orthorhombic MnCo(015) surface (Imma) / r2SCAN / E_vac − EF 4.01 eV
tetragonal TaNb4Ni4P4(301) surface (I4/m), spin-unpolarized / r2SCAN / E_vac − EF 4.30 eV
tetragonal CoGa3(111) surface (P42/mnm), spin-unpolarized / r2SCAN / E_vac − EF 4.30 eV
CoNbTe2 (P21/c), (100) surface / r2SCAN / E_vac − EF 4.46 eV
Mn4Ir3Ge (Pmmm), (111) surface / r2SCAN / E_vac − EF 4.32 eV
hexagonal Zr2Mn3Ge(21-30) surface (P63/mmc) / r2SCAN / E_vac − EF 3.77 eV
cubic HfTi(110) surface (Pm-3m) / PBEsol / E_vac − EF 4.35 eV
trigonal Ta2NbMn3(10-12) surface (P-3m1), spin-unpolarized / r2SCAN / E_vac − EF 4.67 eV
hexagonal CrAs(20-21) surface (P63/mmc) / r2SCAN / E_vac − EF 4.82 eV
CaCoN (P42/mmc), (001) surface / PBEsol / E_vac − EF 1.63 eV
tetragonal YCo4Si2(100) surface (P42/mnm) / r2SCAN / E_vac − EF 2.91 eV
Y4CoPd3Sb4 (P-43m), (100) surface / r2SCAN+rVV10 / E_vac − EF 3.66 eV
tetragonal Mn2NbSb(211) surface (I4/mmm) / r2SCAN / E_vac − EF 4.34 eV
Zr3Co (Cmcm), (041) surface, no spin / PBEsol / E_vac − EF 3.55 eV
orthorhombic Li2CdSnGe(101) surface (Imma) / r2SCAN / E_vac − EF 3.94 eV
monoclinic InSn3Sb(60-1) surface (C2/m) / r2SCAN+rVV10 / E_vac − EF 4.44 eV